We ran r²SCAN+D3(BJ) on a neutral Li interstitial (Li(i)) in trigonal ZrTi2Sn2S10 (space group P3m1) (45-atom cell) and found that its largest displacement of a host atom is 0.233 Å.
We ran TASK on a neutral Zn vacancy (V(Zn)) in tetragonal MgCdZn2O4 (space group P-42m) (32-atom cell) and found that its total spin moment per cell is 2 μ_B and its maximum local spin moment is 0.265 μ_B.
We ran DFT (LDA) on an ultrathin sheet of CdI2 and found that its E_vac − E_CBM is 4.17 eV.
We ran MACE-MPA-0 (machine-learned potential) on Ni5PdSi3 (space group Amm2) and found that its Hill-averaged shear modulus G_H is 58.76 GPa, its Young's modulus (Voigt–Reuss–Hill average) is 159.5 GPa, its highest Gamma-point phonon wavenumber of the calculated cell is 403.1 cm⁻¹, its Poisson's ratio ν_H in the Hill approximation is 0.357, its longitudinal wave velocity of the polycrystalline aggregate is 5.865 km/s and its v_t (polycrystal) is 2.765 km/s.